Calculated properties

When the (101) face of Pt-Ni compound PtNi₅ (P4/mmm, tetragonal) (slab thickness = 12.5 Å) is calculated with r2SCAN, the calculated band gap is 0.00 eV.